Computed values

Crystal; Case; Theory; Remark; Activation barrier from the adsorbed reactant [eV]
Ni(C2H4)Cl* dissociation to NiCl* + C2H4* on Ni2Al3(10-11)-Al; -; r2SCAN+rVV10//rev-vdW-DF2; "the same calculation in rev-vdW-DF2 missed its lab check; a bond is so stretched that an adsorbate may be little more than its pieces; the barrier may be too low, as DFT didn't follow the whole path"; 0.81
the reaction Rh(CF3C(O)CC(CF3)O)(CO)2* → Rh(CO)2* + CF3C(O)CC(CF3)O* on Rh(100); -; RPBE//rev-vdW-DF2; only an estimate, as no saddle converged; 0.62
reaction Ni(CH2CHCH2)(Cp)* → Ni(cyclo[CCHCHCHCH])(CH2CHCH2)* + H* on Ni-terminated δ-Ni2Si(100) (axes b < a < c) precovered with 22.9 Ni per nm²; simulation cell of 1.05 nm² in the surface plane; r2SCAN+rVV10//rev-vdW-DF2; "the same calculation in rev-vdW-DF2 missed its lab check on clean surfaces' barriers; may include the slab's own magnetism; an adsorbate's ring lies on the surface, and has nearly left its metal; an adsorbed state may be short-lived; the program warned about an electronic state"; 0.70
CH3CH(CH3)OH(ads) → CH3C(CH3)OH(ads) + H(ads) on Ir(111) at a CO precoverage of 7.8 nm⁻²; simulation cell of 1.03 nm² in the surface plane; rev-vdW-DF2; "this method missed its lab check on clean surfaces' barriers; the layer rearranges into a higher form than its reference, and a lower one may exist; the barrier may be too high, as the path starts above the reactants' lowest state; the barrier may be too low, as DFT didn't follow the whole path"; 0.69